When SnSbF (space group P-6m2) (pressure: 8 GPa) is calculated with PBE+D3(BJ), the change in volume is -8.975 %.
We ran rev-vdW-DF2 on WReTe4 (space group P-6m2) (at 4.5 GPa) and found that its change in volume is -9.442 %.
We ran DFT-PBEsol on CdMgC12 (space group P6/mmm) (pressure: 20 GPa) and found that its change in volume is -23.24 %.
We ran rev-vdW-DF2 on Si7C4Ge3 (space group R3m) (at 6 GPa) and found that its change in volume is -5.392 %.
We ran DFT-PBE on Al2PAs (space group R3m) (at 2 GPa) and found that its change in volume is -2.510 %.
When SnHfSe4 (space group P-4m2) (pressure: 2 GPa) is calculated with DFT-PBEsol, the change in volume is -2.824 %.
We ran DFT-PBE on B2S2Te (space group I4_1md) (pressure: 4.5 GPa) and found that its change in volume is -5.771 %.
We ran DFT-PBEsol on AgNi3Li3O8 (space group R-3m) (pressure: 15 GPa) and found that its change in volume is -11.38 %.